Calculated properties

When Si(OEt)4 adsorbed on bare β-Si3N4(0001) (coverage 0.67 per nm², intact) is calculated with r2SCAN+rVV10 (remark: partly dissociated, with a bond stretched by over 18%; the surface is metastable, as it has a lower form), the shortest adsorbate–surface Si–N distance is 1.75 angstrom, the shortest adsorbate–surface O–Si distance is 1.65 angstrom, the largest Si-O bond length change, adsorbed minus free molecule is 0.362 angstrom, the largest C-O bond length change, adsorbed minus free molecule is 0.066 angstrom and the largest C-H bond length change, adsorbed minus free molecule is 0.033 angstrom.